First-principles data

diamond cubic Si (Fd3̄m), Ag–H complex (Ag_Si–Hᵢ), charge +1, spin 1/2, about C1 symmetry, nucleus: Si with 4 Si at 2.35 to 2.36 Å, 3.75 Å from the atom with the most spin by PBEsol on HSE06 geometries (remark: the isotropic part lacks core polarization) => ²⁹Si isotropic hyperfine coupling constant -17.0 MHz, ²⁹Si dipolar hyperfine coupling T (A∥ = a_iso + 2T) -4.50 MHz